Calculated properties

Formula; Symmetry; Case; Theory; Remark; Result
monoclinic La3Si3Cl2; C2/m; mobile electrons; HSE06 + spin-orbit coupling; -; "Seebeck coefficient (1e+18 cm⁻³ doping, 600 K) -10 uV/K; Seebeck coefficient (1e+20 cm⁻³ doping, 600 K) -9 uV/K"
Bi2Te3(0001) grown on Sb2Se3(101); -; -; r²SCAN+rVV10 with HSE06 band edges; -; "VBO (Bi2Te3 − Sb2Se3) 0.63 eV; CBO (Bi2Te3 − Sb2Se3) -0.63 eV"
monoclinic MgNi2O4; C2/m; -; r²SCAN+U; -; "electron density-of-states effective mass 1.2 m_0; Nc at room temperature 3.3e+19 per cm³; separation between the spin-up and spin-down conduction band minima 0.31 eV; mh 2.1 m_0; density of states effective mass of holes 1.4 m_0"
Cu2Au2In; C2/m; -; DFT-r2SCAN; -; "modulus of the gold nuclear quadrupole coupling e²Qq/h 68.1 MHz; highest Au NQR frequency 35.0 MHz"
tetragonal SrAgAu2In; I-4m2; 197Au Mössbauer resonance; DFT-r2SCAN; -; "nuclear quadrupole splitting of Au -2.42 mm/s; zz component of the Au electric-field-gradient tensor in its principal axis system -22.1 ×10²¹ V/m²; Au-site field-gradient asymmetry parameter 0.43"
tetragonal AlN; P42/mnm; Si on the N site; r²SCAN with HSE06 band edges; -; trap depth Ec − Et (0/−1) 2.08 eV
monoclinic Mg2Ir2Sn; C2/c; -; DFT-r2SCAN; -; "zz component of the Ir electric-field-gradient tensor in its principal axis system -20.4 ×10²¹ V/m²; Ir-site field-gradient asymmetry parameter 0.26"
orthorhombic Sc2PtAu; Amm2; -; DFT-r2SCAN; -; "zz component of the Pt electric-field-gradient tensor in its principal axis system 12.8 ×10²¹ V/m²; Pt-site field-gradient asymmetry parameter 0.93; zz component of the Au electric-field-gradient tensor in its principal axis system 20.7 ×10²¹ V/m²; Au-site field-gradient asymmetry parameter 0.77; modulus of the gold nuclear quadrupole coupling e²Qq/h 273 MHz; highest Au NQR frequency 150 MHz"
zircon (ZrSiO4); -; complex of La on the Zr site and La on the Zr site; DFT-r2SCAN; -; "pairing energy (energy cost of separating the pair) for La_{Zr}[0] + La_{Zr}[0] → (La_{Zr}–La_{Zr})[0] 0.13 eV; pairing energy (energy cost of separating the pair) for La_{Zr}[−1] + La_{Zr}[−1] → (La_{Zr}–La_{Zr})[−2] -0.25 eV"
Cu14AuAl; Amm2; 197Au Mössbauer spectrum; DFT-r2SCAN; -; "nuclear quadrupole splitting of Au -0.77 mm/s; zz component of the Au electric-field-gradient tensor in its principal axis system -6.93 ×10²¹ V/m²; Au-site field-gradient asymmetry parameter 0.53"
HgPdIr2O6; Cmmm; 193Ir Mössbauer spectrum; DFT-r2SCAN; -; "nuclear quadrupole splitting of Ir 1.71 mm/s; zz component of the Ir electric-field-gradient tensor in its principal axis system 10.7 ×10²¹ V/m²; Ir-site field-gradient asymmetry parameter 0.45"
monoclinic SrSO4; P21/c; T = 600 K; DFT-r2SCAN; -; frequency at which the normalised accumulated lattice thermal conductivity reaches 90% 244 cm-1
AuSb2Se; Pmmm; 197Au Mössbauer spectrum; DFT-r2SCAN; -; "nuclear quadrupole splitting of Au 1.19 mm/s; zz component of the Au electric-field-gradient tensor in its principal axis system 11.1 ×10²¹ V/m²; Au-site field-gradient asymmetry parameter 0.23"
BaIr2GaGe; I4mm; -; DFT-r2SCAN; -; "zz component of the Ir electric-field-gradient tensor in its principal axis system 13.1 ×10²¹ V/m²; Ir-site field-gradient asymmetry parameter 0.10"
orthorhombic Sr2Bi3; Pnna; -; r²SCAN + spin-orbit coupling; The undoped crystal's own electrons and holes change the coefficient by 10 μV/K or more up to 10²¹ per cm³ at 300 K, up to 10²¹ at 600 K and up to 10²¹ at 900 K, and the second set's often at heavier doping and lower temperature too. Those values, of which some even have their sign reversed, hang on the overlap, and on giving electrons and holes the same relaxation time. r2SCAN can close a real gap. HSE06 gives these bands no gap; S_undoped(300 K) with DOS scattering -8 uV/K
orthorhombic RaFeN3; Cmcm; -; r²SCAN + spin-orbit coupling; -; "orbital moment μL of Fe for b-axis magnetisation 0.027 Bohr magnetons; Fe orbital magnetic moment (spin quantization axis along c) 0.023 Bohr magnetons"
tetragonal PtCuAu2; P4/mmm; 197Au Mössbauer resonance; DFT-r2SCAN; -; "nuclear quadrupole splitting of Au 1.19 mm/s; zz component of the Au electric-field-gradient tensor in its principal axis system 10.3 ×10²¹ V/m²; Au-site field-gradient asymmetry parameter 0.74"
orthorhombic La3Mg2Pt2AuIn; Amm2; -; DFT-r2SCAN; -; "zz component of the Pt electric-field-gradient tensor in its principal axis system 31.5 ×10²¹ V/m²; Pt-site field-gradient asymmetry parameter 0.30"
4H SiC(0001)A grown on MgPSe3(0001); -; -; r²SCAN+rVV10 with HSE06 band edges; -; "VBO (SiC − MgPSe3) -1.54 eV; CBO (SiC − MgPSe3) -1.40 eV"
hexagonal Ir6Ga3Sn2B2; P-62m; 193Ir Mössbauer resonance; DFT-r2SCAN; -; "nuclear quadrupole splitting of Ir -4.12 mm/s; zz component of the Ir electric-field-gradient tensor in its principal axis system -24.8 ×10²¹ V/m²; Ir-site field-gradient asymmetry parameter 0.69"
monoclinic La2ZnSn; P21/m; -; DFT-r2SCAN; -; "zz component of the Zn electric-field-gradient tensor in its principal axis system 3.00 ×10²¹ V/m²; Zn-site field-gradient asymmetry parameter 0.75; modulus of the zinc nuclear quadrupole coupling e²Qq/h 8.86 MHz; highest Zn NQR frequency 2.44 MHz; zz component of the Sn electric-field-gradient tensor in its principal axis system 5.34 ×10²¹ V/m²; Sn-site field-gradient asymmetry parameter 0.75"
orthorhombic Cu2HgGeSe2S2; Fmm2; -; HSE06 + spin-orbit coupling; -; "intrinsic a-axis thermopower at 600 K -427 uV/K; intrinsic a-axis thermopower at 900 K -272 uV/K; Sb (undoped, 600 K) -534 uV/K; Sb (undoped, 900 K) -343 uV/K; undoped c-axis Seebeck coefficient at 600 K -479 uV/K; undoped c-axis Seebeck coefficient at 900 K -309 uV/K"
monoclinic ordered Mg0.125Zn0.875O; Cm; -; GW (G₀W₀@r²SCAN); -; computed band-gap energy 3.5 eV
rhombohedral Ba2ZnGa; R3m; -; r²SCAN+rVV10; -; volume 39 Å³ per atom